Computed values

## SiO2 on polar 4H-SiC surfaces, O atom (bonded to 2 Si at 1.67 to 1.68 Å with an angle of 120°; 5.9 Å from the defect's centre; 1.0 Å into the amorphous SiO2 from the interface at the Si face (0001) of 4H-SiC) at interstitial H (charge -1; 4.7 Å into the amorphous SiO2 from the interface at the C face (000-1) of 4H-SiC) in a stack
HSE results
remark: one small model of the interface
IAO atomic charge of oxygen in the electronic ground state: -0.89 e

## *AlCl3 → *AlCl2 + *Cl over Ir(111)
RPBE//rev-vdW-DF2 results
remark: this method puts whole depositions too far uphill
ΔE of reaction with adsorbates at infinite separation: 0.05 eV

## the aqueous half-reaction [RuF(OH)2(H2O)3]⁺ + e⁻ ⇌ [RuF(OH)2(H2O)3]
LC-ωPBE-D3(BJ)/SMD//B3LYP-D4 with no outer waters and a literature proton hydration energy results
remark: the same calculation in ωB97M-V/SMD missed its lab check; the method's mean absolute error on like measurements is 0.44 V
standard half-cell reduction potential versus SHE: 0.73 V

## amorphous Ga-Zn mixed oxide with a molar Ga-to-Zn ratio of 1:2, O atom (neighbours Ga at 1.87 Å (which has 4 O), Ga at 1.89 Å (4 O), Zn at 2.01 Å (3 O); 2.61 Å from the defect) at an O vacancy (charge +1; the missing O was bonded to 4 Zn; nearest metals Zn at 1.8 Å, Zn at 2.4 Å, Zn at 2.5 Å, Zn at 2.5 Å and Ga at 3.2 Å)
r²SCAN results
remark: a learned potential made the glass; this form is never the stable one in HSE06
Ns↑ − Ns↓ in the atom's PAW sphere: 0.009 electrons
l = 1 projected spin population in the atom's PAW augmentation sphere: 0.037 electrons

## silicon dangling bond with two Si neighbors and one O neighbor, near the interface of a HfO2/SiO2 bilayer on Si(001), 0.6 Å into the Si from interface 1, the upper (001) face of Si against SiO2, total charge 0, reaction: Si• + H2S → Si-SH + H
HISS results
remark: one path at one site in one model; the released atom ends up bonded, not free; not checked against measurements
initial-state energy relative to the isolated neutral dangling bond and gas-phase H2S: 0.91 eV
relative energy of the final state (zero: separated neutral dangling bond and H2S gas molecule): -0.14 eV

## polar orthorhombic (Pca21) HfO2 with uncompensated vacancies on 1.56% of the O sites, (001) film at -2% biaxial strain, Hf32O63 cell, uniform polarization reversal through the tetragonal structure
r2SCAN+rVV10 results
remark: not checked against measurements
energy barrier to polarisation reversal, ΔEb: 86.3 meV per formula unit
energy offset of the reversed-polarization state from the starting state, without dopant migration: 0.0 meV per formula unit
½ΔP on switching, c-axis component: 60.6 μC cm⁻²

## amorphous SiO2 surface with an OH density of 4.1 nm⁻², reaction O-H* + Hf(NO3)4 → O-Hf(NO3)3* + HNO3 at a full inhibitor layer of acetic acid (bound by AcOH + OH* → C2H3O2* + H2O; 3.4 per nm²), 1.45 nm² periodic slab, gas held at 10 Pa
transition-state theory on r2SCAN+rVV10 results
remark: not checked against measurements; one patch of a glass that a learned potential made; the slab has a lower form; with estimated vibrations
log10 of the net rate per site in s⁻¹ at 150 °C, ignoring competing reactions: -6.3
log10 of the net rate per site in s⁻¹ at 250 °C, ignoring competing reactions: -4.7
log10 of the net rate per site in s⁻¹ at 350 °C, ignoring competing reactions: -4.5

## MgCl2(s) (R-3m), etch reaction MgCl2(s) + TMEDA(g) → MgCl2(TMEDA)(g) (TMEDA = tetramethylethylenediamine)
rev-vdW-DF2//r2SCAN+rVV10 results
remark: only r2SCAN+rVV10 has a lab check's verdict
overall energy of reaction per atom etched: 0.24 eV

## reaction chain-C6* → CCCCC* + C* on Al/Ir-terminated IrAl(110), chain-C6: a chain of bare carbon atoms
harmonic transition-state theory on RPBE//rev-vdW-DF2 results
log10 of the rate constant of the forward reaction in s⁻¹ at 200 °C: -8.3
log10 of the rate constant of the forward reaction in s⁻¹ at 300 °C: -4.6
log10 of the rate constant of the forward reaction in s⁻¹ at 400 °C: -2.1
log10 of the backward rate constant in site⁻¹ s⁻¹ at 300 °C and unit coverages: 3.4

## Ta–ligand bond scission (Ta((CH3)3CN)(NH3)* → Ta(NH3)* + (CH3)3CN*) on the N termination of ε-TaN(10-11)
harmonic transition-state theory on RPBE//rev-vdW-DF2 results
remark: the saddle has no imaginary mode on a rigid slab
log10 of the rate constant of the forward reaction in s⁻¹ at 200 °C: 1.0
log10 of the rate constant of the forward reaction in s⁻¹ at 300 °C: 3.0
log10 of the rate constant of the forward reaction in s⁻¹ at 400 °C: 4.4
log10 of the backward rate constant in site⁻¹ s⁻¹ at 300 °C and unit coverages: 2.5

## gaseous PdCp(OH)⁺, doublet, cation of: (cyclopentadienyl)(hydroxo)palladium
ωB97X-D3(BJ) results
Hirshfeld atomic charge of Pd: 0.84 e
net Hirshfeld charge on the C₅H₅ ligand: 0.36 e
charge on the hydroxy group from Hirshfeld population analysis: -0.20 e
Hirshfeld atomic spin population of palladium: 0.46
Hirshfeld spin population on the Cp ligand: 0.35
Hirshfeld spin population on the hydroxo ligand: 0.19

## Ru(CH2CHCHCH2) adsorbed on Ru(0001) precovered with 11.8 O per nm², 1.02 nm² cell
rev-vdW-DF2 results
remark: this method missed its lab check on clean surfaces
formation energy relative to Ru(s), CH4(g) and H2(g): 4.63 eV
shift in adsorption energy vs. the clean surface (positive if weaker): 0.84 eV

## TiN (100), bare, reaction [C2H3O2]* + MoF6 → F* + [C2H3O2]MoF5* at a full inhibitor layer of acetic acid (bound by AcOH → C2H3O2* + ½ H2; 5.6 per nm²), less one molecule per cell,, 1.78 nm² periodic slab, gas held at 10 Pa
transition-state theory on r2SCAN+rVV10 results
remark: not checked against measurements; other bonds change too; the product can fall back, so it assumes a further step that takes 1 s; with estimated vibrations
log10 of the net rate per site in s⁻¹ at 250 °C, ignoring competing reactions: -19.0
log10 of the net rate per site in s⁻¹ at 400 °C, ignoring competing reactions: -14.7
log10 of the net rate per site in s⁻¹ at 550 °C, ignoring competing reactions: -12.1

## amorphous indium gallium zinc oxide with an atomic ratio of In:Ga:Zn = 5:1:3, Zn atom (bonded to 4 O at 1.94 to 1.98 Å), quenched structure 4, no defects
r²SCAN results
remark: such values missed their lab check; a learned potential made the glass
⁶⁷Zn quadrupole coupling C_Q (eQV_zz/h): 16.6 MHz
EFG asymmetry parameter η: 0.82

## the gas-phase reaction Ti(N(CH3)2)2Cl2 → TiH(N(CH3)2)Cl2 + CH3NCH2
transition-state theory on CCSD(T)//PBE0-D3(BJ) with Lindemann falloff results
remark: the same calculation in ωB97M-V missed its lab check on main-group rates; the saddle lies below the separated products
log10 of the rate constant in s⁻¹ at 300 °C in 100 Pa of N2: -5.9

## H-covered Si(001)-2×1, with one C atom just under the site, reaction H* + H* → H2(g) (recombinative desorption) at neighbouring atoms of two dimers in one row (Si-H and Si-H), 2.36 nm² cell
r2SCAN+rVV10 results
R(H-H) in the transition-state geometry, new bond: 0.99 angstrom
transition-state interatomic distance of the Si–H bond broken in the reaction, smaller of two values: 1.92 angstrom
TS bond length of the longer of the two Si–H bonds that are cleaved: 1.96 angstrom
lower bound on ν_imag at the transition state: 791 cm-1

## gas-phase dissociative electron attachment e⁻ + MoO(Me-amd)2 → MoO(Me-amd) + Me-amd⁻, Me-amd: N,N'-dimethylacetamidinato
PBE0-D3(BJ)//ωB97X-D3(BJ) results
remark: not checked against measurements
Eth (thermochemical, 0 K): 2.92 eV

## pair of neutral Y and Ba atoms in vacuum, state: lowest found, energy reference: free atoms
scalar-relativistic MP2 results
remark: not checked against measurements
interaction energy ΔE_int at 1.4 Å: 65.17 eV
interaction energy ΔE_int at 1.5 Å: 45.53 eV
interaction energy ΔE_int at 1.6 Å: 31.93 eV
interaction energy ΔE_int at 1.8 Å: 15.49 eV
interaction energy ΔE_int at 2 Å: 7.579 eV
interaction energy ΔE_int at 2.6 Å: 1.384 eV

## sinoite (Si2N2O), nitrogen–silicon divacancy (VN–VSi), charge 0, spin 1/2, about C1 symmetry, nucleus: Si with 1 O at 1.62 Å and 3 N at 1.72 to 1.74 Å, 4.26 Å from the atom with the most spin
DD-PBE0 on HSE06 geometries results
remark: the isotropic part lacks core polarization
isotropic part of the ²⁹Si hyperfine tensor: 1.74 MHz
anisotropic part b of the silicon-29 hyperfine interaction (where A∥ = a + 2b): -0.17 MHz

## rutile-structured TiO2 with Ti-site co-substitution of 1 Er and 1 Ta per 8-f.u. supercell, lowest-energy configuration found, relaxed at zero stress, space group Cm, ideal rutile axes a ≤ b, single domain, clamped, 0 K
r2SCAN+rVV10 with PBEsol's Born charges and ε∞ results
remark: this method missed its lab check; the cell is polar, so this may be a frozen ferroelectric's response; undoped rutile TiO2 comes out much too soft
dielectric constant along b between fields of ±1 MV/cm: 135
induced polarization along b at 1 MV/cm (stiffer sense): 11.43 μC cm⁻²
stored energy density at 1 MV/cm along the b axis for the stiffer field polarity: 4.81 J/cm³
change in polarization on applying 1 MV/cm along the softer of the ±b directions: 12.27 μC cm⁻²
volumetric capacitive energy density at 1 MV cm⁻¹ along b, for the field sign giving the larger induced polarization: 5.71 J/cm³

## gaseous (tert-butylimido)tris(dimethylamido)tantalum (Ta(NtBu)(NMe2)3), C atom (bonded to N and 3 C), single molecule in vacuum
HSE06 ΔSCF on r2SCAN+rVV10 geometries results
remark: its lab check passed, but lacked some of these elements
vacuum-referenced C 1s core-level binding energy calibrated against one experimental peak: 290.96 eV
ΔEB(C 1s) relative to C bound to 4 H in CH4(g): 0.12 eV

## gas-phase oxidative addition MoCp2 + SiH2Cl2 → MoH(SiHCl2)Cp2
ωB97M-V//ωB97X-D3(BJ) results
remark: this method missed its lab check on transition metals' reaction enthalpies
ΔH of reaction at 298 K: -174.9 kJ/mol
molar Gibbs energy change on reaction at 100 °C and a pressure of 1 bar: -100.8 kJ/mol
molar Gibbs energy change on reaction at 200 °C and a pressure of 1 bar: -81.1 kJ/mol
molar Gibbs energy change on reaction at 300 °C and a pressure of 1 bar: -61.6 kJ/mol
molar Gibbs energy change on reaction at 400 °C and a pressure of 1 bar: -42.2 kJ/mol

## gas-phase EI fragmentation pathway RuH(CO)2 + e⁻ → Ru(CO)2 + H⁺ + 2e⁻
PBE0-D3(BJ)//ωB97X-D3(BJ) results
remark: not checked against measurements
Eth (thermochemical, 0 K): 16.28 eV

## lithium- and hafnium-codoped wurtzite AlN, with 12.5% and 25% of cation sites occupied, respectively, zero pressure, one Al30Hf12Li6N48 SQS
r²SCAN results
remark: the same calculation in r2SCAN+rVV10 missed its lab check
ε∞,⊥: 4.97
ion-clamped dielectric constant parallel to c: 5.31